According to MACE-MPA-0 (machine-learned potential), Hf2FePt3 in R-3m (remark: without LO-TO splitting) has a highest phonon wavenumber at q = 0 (without LO–TO splitting) of 309 1/cm. At the GGA-PBE level, GaAl5As6 in P3m1 shows a mean atomic volume of 23.6 Å³ per atom. According to PW91, ordered Mg0.625Zn0.375O in R3m has a mean atomic volume of 9.9 Å³ per atom. At the GGA-PBEsol level, γ-Ge3N4 (-1.5% strain applied along the [001] axis) shows a mass per unit volume of 6.522 g/cc, a mean nearest-neighbour distance of 1.922 Å, a minimum first-shell distance around N of 1.900 Å, a d_max from N to its first coordination shell of 2.000 Å and a mean ε_trans of 0.468 %. Measurements on unstrained Ge3N4 (γ, spinel, Fd-3m) find a density of 6.57 g/cm³. According to GGA-PBE, Al7P6As in Cm (remark: doubtful: it includes the strain energy of another functional's geometry) has a ΔEf of -0.61 eV atom⁻¹. According to GGA-PBEsol, SnSiO4 in P2 (+0.75% uniaxial strain along [010]) (remark: doubtful) has an orientationally averaged effective hole mass (harmonic average) of 4.956 m_0. At the r²SCAN+D3(BJ) level, In2GaSe2S2 in P3m1 (at a pressure of 8 GPa) shows a calculated band gap of 0.00 eV. According to LDA, InGa3N4 in P3m1 has a mean atomic volume of 12.2 Å³ per atom. According to revPBE, 3C-SiC has an effective mass of electrons of 0.29 m_0. In experiments on SiC (F-43m), the electron mass is 0.31 m_e (zincblende). At the HSE level, SrMgH4 in P4/mmm shows a calculated band gap of 0.00 eV. According to HSE06@PBE, GeSi2N4 in Cc (+1% strain applied along the [010] axis) has a calculated minimum direct energy gap of 4.753 eV. According to GGA-PBEsol, ordered Sr0.5Ca0.5O in P-6m2 (+1% strain applied along the [1-100] axis) has a mean atomic volume of 15.2 Å³ per atom.